Relaxed structures from a DFT study of interstitial N at the perfect basal screw dislocation in GaN (P63mc)

They can include metastable forms and reference structures, such as a clean host or a free molecule. Learned potentials proposed many of the starting structures, and made any amorphous part.

The defect in the dipole's cell (Ga288N289, charge -1), relaxed in r2SCAN:
577
Lattice="16.6421 -15.5336 1.5917 16.5744 15.5336 -1.592 0 0 12.7345" pbc="T T T"
N 23.269 7.442 -0.71
Ga 10.365 8.074 -0.593
N 21.431 4.867 -0.476
N 12.209 7.444 -0.454
Ga 21.434 8.09 -0.54
N 21.436 10.044 -0.494
Ga 12.219 5.497 -0.42
Ga 17.739 5.507 -0.37
N 17.735 7.458 -0.422
Ga 15.895 8.093 -0.393
N 15.897 10.042 -0.36
Ga 12.201 10.668 -0.421
Ga 17.735 10.681 -0.374
N 15.901 4.866 -0.34
N 17.733 12.631 -0.276
N 12.206 2.262 -0.213
Ga 15.895 2.915 -0.205
Ga 15.894 13.27 -0.216
Ga 17.757 0.324 -0.026
Ga 31.629 0.327 0.029
N 15.925 -0.316 0.058
N 29.821 -0.328 0.073
Ga 12.242 0.317 0.145
Ga 15.927 -2.267 0.24
Ga 25.952 0.212 0.181
N 3.869 2.275 0.237
Ga 21.436 -2.295 0.302
Ga 29.755 2.911 0.316
N 12.243 -2.919 0.361
N 10.433 -0.323 0.358
Ga 10.413 -2.267 0.517
N 26.007 2.215 0.483
N 10.402 -5.499 0.649
Ga 23.282 -4.909 0.645
N 23.229 -2.989 0.603
Ga 7.611 2.904 0.57
N 7.612 4.851 0.619
Ga 26.046 5.477 0.66
Ga 6.7 -4.847 0.932
Ga 24.2 2.872 0.927
N 24.208 4.838 0.917
Ga 24.202 8.085 0.863
N 27.014 -5.517 1.015
N 6.689 -2.892 0.967
Ga 9.443 5.486 0.974
N 9.429 7.433 0.979
Ga 20.502 5.507 1.12
N 20.5 7.459 1.062
Ga 13.131 8.089 1.148
Ga 20.503 10.679 1.117
Ga 4.855 -2.271 1.194
N 9.396 2.247 1.235
N 20.473 2.273 1.238
N 13.144 4.86 1.193
N 18.661 4.872 1.224
Ga 14.979 5.504 1.243
N 14.973 7.454 1.197
Ga 18.661 8.094 1.164
N 13.135 10.037 1.172
N 18.663 10.045 1.204
Ga 14.968 10.68 1.237
N 28.849 -2.92 1.33
Ga 27.016 -2.266 1.263
Ga 6.648 0.352 1.337
Ga 18.648 2.92 1.335
Ga 18.659 13.268 1.321
N 4.845 -0.321 1.425
N 14.969 2.271 1.403
Ga 13.135 2.913 1.369
N 14.968 12.63 1.359
N 24.183 -0.359 1.504
Ga 20.462 0.325 1.518
N 18.644 -0.319 1.595
N 32.553 -0.318 1.592
Ga 1.158 0.33 1.557
Ga 14.999 0.321 1.639
N 13.175 -0.322 1.748
N 27.007 -0.348 1.745
Ga 28.816 0.312 1.67
N 15.021 -13.256 1.81
Ga 18.687 -12.612 1.798
Ga 18.672 -2.268 1.82
N 18.697 -10.663 1.937
N 15.003 -2.91 1.854
N 20.495 -2.916 1.903
Ga 13.169 -2.271 1.922
Ga 9.449 0.319 1.945
N 28.813 2.269 1.895
Ga 4.8 2.927 1.865
N 13.181 -10.671 2.045
Ga 15.014 -10.031 1.962
Ga 20.534 -10.026 2.011
N 15.007 -8.08 2
Ga 18.69 -7.441 2.001
N 18.682 -5.495 1.963
Ga 15.006 -4.86 1.969
Ga 20.523 -4.862 2.021
N 6.597 2.244 2.039
N 20.527 -8.083 2.088
Ga 13.164 -7.452 2.075
N 13.168 -5.501 2.066
Ga 26.959 2.857 2.068
N 9.463 -8.095 2.246
N 9.462 -2.904 2.153
Ga 24.203 -2.238 2.152
N 26.98 4.83 2.219
Ga 6.663 5.491 2.202
Ga 24.234 -7.461 2.307
N 24.236 -5.519 2.263
Ga 9.471 -4.856 2.252
N 7.633 -5.491 2.5
Ga 7.641 -2.255 2.547
Ga 23.273 5.491 2.517
N 23.268 7.45 2.471
Ga 26.057 -4.85 2.583
N 23.215 2.277 2.586
N 10.386 4.85 2.604
Ga 10.36 8.093 2.585
Ga 21.432 8.092 2.641
N 21.425 4.88 2.708
N 12.203 7.452 2.729
N 21.435 10.046 2.688
N 3.921 -2.901 2.785
N 26.015 -2.905 2.762
N 7.696 -0.312 2.768
Ga 10.378 2.908 2.824
Ga 21.403 2.928 2.796
N 15.9 4.868 2.844
Ga 12.216 5.503 2.763
Ga 17.738 5.509 2.814
N 17.735 7.46 2.761
Ga 15.895 8.094 2.79
N 15.898 10.044 2.821
Ga 12.198 10.676 2.76
Ga 17.735 10.682 2.808
Ga 29.771 -2.258 2.95
N 17.734 12.632 2.905
Ga 23.195 0.335 2.962
N 12.206 2.263 2.972
N 17.722 2.279 2.951
Ga 15.89 2.917 2.98
Ga 15.895 13.272 2.963
N 2.09 -0.317 3.115
N 21.38 -0.323 3.125
Ga 3.909 0.341 3.068
N 15.91 -0.317 3.249
N 29.778 -0.316 3.232
Ga 17.735 0.329 3.173
Ga 31.602 0.328 3.198
Ga 12.243 0.318 3.329
N 17.769 -13.257 3.373
Ga 15.935 -12.616 3.409
N 17.752 -2.905 3.43
Ga 15.921 -2.267 3.429
N 3.869 2.275 3.42
N 15.94 -10.666 3.542
Ga 17.774 -10.024 3.534
Ga 17.766 -4.854 3.544
N 12.244 -2.918 3.545
Ga 21.436 -2.269 3.485
N 10.434 -0.322 3.542
Ga 25.984 0.29 3.51
Ga 29.74 2.912 3.486
N 21.463 -10.659 3.605
N 17.769 -8.076 3.591
Ga 15.929 -7.442 3.589
N 15.927 -5.493 3.566
N 21.45 -5.501 3.636
Ga 12.238 -10.047 3.65
N 12.234 -8.09 3.675
Ga 21.459 -7.445 3.69
Ga 12.242 -4.866 3.661
N 23.249 -2.912 3.738
Ga 10.414 -2.267 3.7
N 26.012 2.257 3.683
Ga 10.396 -7.451 3.82
N 10.402 -5.496 3.831
Ga 23.287 -4.847 3.811
Ga 7.612 2.906 3.754
N 7.613 4.853 3.802
Ga 26.05 5.489 3.833
N 23.296 -8.094 3.878
Ga 24.203 8.09 4.045
Ga 6.7 -4.847 4.115
N 6.689 -2.891 4.15
Ga 24.197 2.916 4.101
N 24.211 4.871 4.096
N 27.005 -5.491 4.183
Ga 9.441 5.498 4.154
N 9.425 7.449 4.158
N 20.499 7.466 4.246
Ga 20.5 5.516 4.304
Ga 13.131 8.093 4.329
Ga 18.66 8.097 4.348
N 13.135 10.041 4.35
Ga 20.502 10.682 4.3
Ga 4.855 -2.27 4.377
Ga 27.019 -2.242 4.437
N 9.396 2.246 4.418
N 20.471 2.287 4.424
N 13.143 4.863 4.376
N 18.66 4.878 4.408
Ga 14.978 5.506 4.427
N 14.972 7.456 4.38
N 18.662 10.047 4.387
Ga 14.971 10.681 4.419
N 28.847 -2.91 4.508
N 24.258 -0.323 4.48
Ga 6.648 0.353 4.52
Ga 18.646 2.926 4.52
N 14.977 12.629 4.539
Ga 18.659 13.27 4.503
N 4.845 -0.32 4.607
N 14.967 2.274 4.589
Ga 13.134 2.915 4.554
Ga 1.156 0.332 4.731
Ga 20.474 0.338 4.691
N 18.653 -0.313 4.778
N 32.549 -0.314 4.757
Ga 14.994 0.324 4.83
N 13.172 -0.321 4.935
Ga 28.85 0.329 4.867
N 15.008 -13.255 4.988
Ga 18.688 -12.609 4.98
N 15.001 -2.909 5.042
Ga 18.682 -2.263 5.007
N 27.053 -0.33 4.986
Ga 4.8 2.928 5.047
N 18.7 -10.66 5.12
Ga 15.01 -10.03 5.142
N 18.69 -5.489 5.147
N 20.509 -2.9 5.094
Ga 13.168 -2.27 5.108
Ga 9.449 0.319 5.129
N 28.823 2.283 5.082
N 13.176 -10.67 5.222
Ga 20.536 -10.018 5.194
N 15.006 -8.079 5.183
Ga 18.694 -7.436 5.185
N 13.168 -5.499 5.249
Ga 15.005 -4.858 5.154
Ga 20.532 -4.847 5.209
N 6.597 2.244 5.222
N 20.531 -8.073 5.272
Ga 13.163 -7.45 5.255
N 9.462 -2.902 5.336
Ga 24.231 -2.215 5.329
Ga 26.981 2.898 5.258
N 9.465 -8.086 5.427
N 24.23 -5.48 5.44
Ga 9.471 -4.853 5.435
N 26.987 4.858 5.398
Ga 6.663 5.496 5.381
Ga 24.229 -7.43 5.489
N 7.633 -5.487 5.683
Ga 7.641 -2.254 5.731
N 23.235 2.314 5.739
Ga 23.275 5.508 5.701
N 23.268 7.462 5.655
Ga 26.058 -4.834 5.761
N 10.386 4.853 5.783
Ga 10.361 8.099 5.765
Ga 21.431 8.098 5.825
N 26.032 -2.887 5.934
N 21.429 4.89 5.891
Ga 12.216 5.505 5.946
N 12.203 7.455 5.911
N 17.736 7.462 5.946
N 21.434 10.051 5.872
Ga 12.204 10.677 5.941
N 3.921 -2.9 5.968
N 7.695 -0.312 5.952
Ga 23.253 0.372 5.996
Ga 10.377 2.91 6.006
Ga 21.412 2.939 5.973
N 15.901 4.869 6.028
Ga 17.738 5.511 5.999
Ga 15.895 8.095 5.974
N 15.899 10.044 6.004
Ga 17.736 10.683 5.992
Ga 29.784 -2.257 6.13
N 17.724 2.28 6.136
N 17.736 12.633 6.088
Ga 15.898 13.272 6.148
Ga 3.908 0.341 6.249
N 12.204 2.264 6.156
Ga 15.892 2.919 6.165
N 2.087 -0.315 6.293
N 21.435 -0.299 6.271
N 15.919 -0.315 6.434
N 29.823 -0.315 6.405
Ga 17.747 0.33 6.358
Ga 31.634 0.332 6.376
Ga 12.241 0.319 6.515
N 17.767 -13.255 6.552
Ga 15.933 -12.613 6.585
N 17.759 -2.901 6.615
Ga 15.926 -2.265 6.613
N 3.868 2.276 6.601
N 15.939 -10.663 6.721
Ga 17.774 -10.021 6.715
N 15.929 -5.491 6.749
Ga 17.769 -4.85 6.727
N 12.242 -2.917 6.729
Ga 21.477 -2.248 6.668
N 10.433 -0.322 6.727
Ga 26.041 0.337 6.709
Ga 29.756 2.925 6.67
N 21.465 -10.658 6.786
Ga 12.246 -10.035 6.831
N 17.77 -8.073 6.773
Ga 15.93 -7.44 6.77
N 21.468 -5.483 6.82
Ga 12.242 -4.864 6.845
N 12.238 -8.081 6.858
Ga 21.466 -7.43 6.873
Ga 10.412 -2.267 6.885
N 26.045 2.3 6.869
Ga 7.611 2.905 6.935
Ga 10.398 -7.445 7.002
N 10.402 -5.492 7.015
Ga 23.305 -4.792 7.006
N 23.294 -2.848 6.959
N 7.613 4.853 6.983
Ga 26.056 5.504 7.017
N 23.299 -8.089 7.055
Ga 24.202 8.09 7.234
Ga 6.7 -4.846 7.299
N 6.689 -2.89 7.334
Ga 24.22 2.937 7.265
N 24.219 4.886 7.274
Ga 9.442 5.495 7.336
N 9.428 7.444 7.337
N 27.009 -5.485 7.359
N 20.5 7.47 7.43
N 24.303 -0.242 7.475
Ga 20.502 5.521 7.488
Ga 13.132 8.091 7.512
Ga 18.66 8.098 7.533
N 13.138 10.038 7.532
Ga 20.503 10.681 7.485
Ga 4.854 -2.27 7.561
Ga 27.038 -2.248 7.609
N 9.395 2.247 7.601
N 20.484 2.289 7.601
N 13.144 4.862 7.557
N 18.664 4.878 7.591
Ga 14.979 5.505 7.61
N 14.974 7.455 7.564
N 18.662 10.048 7.572
Ga 14.973 10.68 7.603
N 28.864 -2.911 7.686
Ga 6.646 0.353 7.703
Ga 13.135 2.915 7.737
Ga 18.653 2.925 7.702
N 14.981 12.628 7.723
Ga 18.658 13.269 7.689
N 4.843 -0.32 7.791
N 14.968 2.274 7.773
N 32.561 -0.314 7.943
Ga 1.165 0.332 7.916
Ga 20.514 0.339 7.855
N 18.686 -0.31 7.955
Ga 14.998 0.324 8.013
Ga 28.924 0.338 8.033
N 13.175 -0.321 8.118
N 27.146 -0.329 8.115
N 15.019 -13.251 8.171
Ga 18.686 -12.609 8.161
N 15.002 -2.908 8.224
Ga 18.697 -2.262 8.188
Ga 4.799 2.927 8.229
N 18.699 -10.66 8.301
Ga 15.015 -10.025 8.325
N 18.695 -5.486 8.328
Ga 15.006 -4.857 8.337
N 20.528 -2.891 8.273
Ga 13.168 -2.271 8.291
Ga 9.447 0.319 8.312
N 28.843 2.29 8.266
N 13.18 -10.66 8.405
Ga 20.535 -10.019 8.373
N 15.008 -8.076 8.366
N 20.532 -8.075 8.448
Ga 13.166 -7.446 8.439
Ga 18.696 -7.434 8.366
N 13.169 -5.496 8.433
Ga 20.537 -4.842 8.387
N 6.596 2.244 8.404
Ga 27.004 2.929 8.447
N 9.461 -2.903 8.521
N 9.467 -8.076 8.61
N 24.244 -5.493 8.615
Ga 9.471 -4.855 8.62
N 26.993 4.875 8.585
Ga 6.663 5.49 8.563
Ga 24.234 -7.439 8.664
Ga 24.314 -2.081 8.663
N 23.271 7.448 8.843
N 7.632 -5.487 8.868
Ga 26.066 -4.834 8.943
Ga 7.64 -2.255 8.915
N 23.241 2.367 8.9
Ga 23.284 5.487 8.896
Ga 10.365 8.083 8.945
Ga 23.28 0.454 9.021
N 10.386 4.851 8.966
Ga 21.435 8.091 9.012
N 26.079 -2.898 9.125
N 7.693 -0.312 9.136
N 21.428 4.896 9.075
Ga 12.218 5.501 9.13
N 12.208 7.448 9.095
N 17.737 7.46 9.129
N 21.435 10.046 9.057
Ga 12.207 10.671 9.125
N 3.921 -2.9 9.153
Ga 10.377 2.908 9.189
Ga 21.409 2.951 9.155
N 15.903 4.868 9.211
Ga 17.741 5.509 9.183
Ga 15.895 8.093 9.158
N 15.897 10.043 9.19
Ga 17.735 10.682 9.177
Ga 29.785 -2.258 9.32
N 12.205 2.263 9.338
N 17.729 2.279 9.315
Ga 15.896 2.917 9.347
N 17.735 12.632 9.274
Ga 15.895 13.27 9.336
N 21.502 -0.295 9.448
Ga 3.908 0.34 9.435
N 2.088 -0.316 9.481
Ga 17.761 0.329 9.534
N 15.929 -0.314 9.613
N 29.841 -0.317 9.596
Ga 31.647 0.331 9.567
N 17.771 -13.255 9.736
Ga 12.241 0.318 9.697
Ga 15.938 -12.611 9.771
N 17.761 -2.902 9.79
Ga 15.929 -2.265 9.793
Ga 21.499 -2.256 9.847
Ga 26.269 0.341 9.766
N 3.869 2.275 9.785
N 15.94 -10.662 9.906
Ga 17.776 -10.022 9.898
N 15.931 -5.491 9.931
Ga 17.77 -4.851 9.908
N 12.242 -2.918 9.912
N 10.432 -0.323 9.91
Ga 29.762 2.921 9.863
N 21.463 -10.66 9.968
Ga 12.254 -10.028 10.019
N 12.241 -8.077 10.043
N 17.771 -8.074 9.953
Ga 15.931 -7.44 9.954
N 21.46 -5.505 9.998
Ga 12.242 -4.866 10.03
N 26.078 2.289 10.05
Ga 21.462 -7.448 10.053
Ga 10.412 -2.268 10.068
N 24.553 -0.376 10.124
Ga 7.611 2.903 10.119
N 23.3 -8.095 10.234
Ga 10.397 -7.45 10.192
N 10.402 -5.495 10.201
Ga 23.299 -4.858 10.175
N 23.291 -2.93 10.15
N 7.612 4.851 10.167
Ga 26.052 5.477 10.216
Ga 24.204 8.085 10.418
N 27.016 -5.506 10.538
Ga 6.7 -4.846 10.484
N 6.689 -2.891 10.519
Ga 24.225 2.853 10.483
N 24.217 4.831 10.474
Ga 9.444 5.489 10.521
N 9.433 7.438 10.524
N 20.5 7.464 10.616
Ga 4.854 -2.271 10.746
N 13.145 4.859 10.742
Ga 20.503 5.514 10.677
N 14.974 7.453 10.748
Ga 13.131 8.087 10.698
Ga 18.66 8.095 10.716
N 13.134 10.034 10.722
Ga 20.503 10.679 10.669
Ga 27.038 -2.254 10.812
N 9.395 2.246 10.784
N 20.488 2.28 10.778
N 18.664 4.872 10.776
Ga 14.98 5.503 10.793
N 18.662 10.046 10.756
Ga 14.969 10.678 10.788
N 28.87 -2.923 10.875
Ga 6.647 0.352 10.888
Ga 13.136 2.912 10.919
Ga 18.657 2.919 10.885
N 14.975 12.626 10.912
Ga 18.658 13.268 10.874
N 4.843 -0.32 10.976
Ga 20.538 0.331 11.028
N 14.97 2.272 10.954
N 18.696 -0.311 11.129
N 32.557 -0.317 11.141
Ga 1.162 0.33 11.107
Ga 15 0.322 11.191
Ga 28.923 0.324 11.237
Ga 18.686 -12.612 11.347
N 27.168 -0.356 11.302
N 13.176 -0.322 11.299
N 15.026 -13.252 11.357
N 15.003 -2.909 11.404
N 20.519 -2.91 11.436
Ga 18.695 -2.263 11.363
Ga 4.799 2.925 11.415
N 18.697 -10.663 11.485
Ga 15.017 -10.027 11.511
N 15.009 -8.077 11.55
Ga 18.693 -7.44 11.55
N 18.69 -5.492 11.51
Ga 15.007 -4.858 11.52
Ga 13.169 -2.272 11.474
Ga 9.447 0.318 11.495
N 28.847 2.279 11.454
N 13.182 -10.663 11.592
Ga 20.534 -10.027 11.557
N 20.528 -8.084 11.631
Ga 13.167 -7.448 11.626
N 13.169 -5.498 11.617
Ga 20.533 -4.859 11.563
N 24.442 -0.534 11.567
N 6.596 2.244 11.589
N 9.461 -2.904 11.704
Ga 26.995 2.881 11.652
Ga 6.662 5.486 11.75
N 9.465 -8.094 11.798
Ga 24.234 -7.459 11.85
N 24.244 -5.514 11.808
Ga 9.471 -4.856 11.804
Ga 24.25 -2.423 11.815
N 26.992 4.845 11.782
N 7.633 -5.491 12.052
Ga 26.09 -4.894 12.136
Ga 7.641 -2.255 12.099
N 23.223 2.215 12.134
Ga 23.279 5.481 12.073
N 10.387 4.848 12.152
N 26.085 -2.971 12.32
N 3.921 -2.901 12.338
N 7.694 -0.312 12.319
Ga 21.417 2.912 12.344
Ga 10.378 2.906 12.373
Ga 29.776 -2.265 12.506
N 17.728 2.275 12.497
Ga 3.908 0.34 12.621
N 2.088 -0.317 12.669
N 21.364 -0.349 12.685
Ga 23.16 0.295 12.668
N 17.771 -13.257 12.923
Ga 15.938 -12.615 12.96
N 17.759 -2.905 12.969
N 15.94 -10.665 13.092
Ga 17.775 -10.025 13.083
N 17.77 -8.077 13.139
Ga 15.93 -7.442 13.139
N 15.929 -5.493 13.115
Ga 17.768 -4.854 13.09
N 21.462 -10.661 13.154
Ga 12.248 -10.041 13.206
N 12.238 -8.086 13.227
Ga 21.453 -7.461 13.238
N 21.44 -5.52 13.185
Ga 12.242 -4.867 13.213
N 23.297 -8.099 13.423
Ga 10.396 -7.455 13.374
